First-principles data

compound	space group	method	transverse elastic wave velocity in the polycrystal [km s⁻¹]	θD from elastic constants [K]
S2 Sb1 Sc4 Te1	P2/m	GGA-PBEsol	3.248	392.8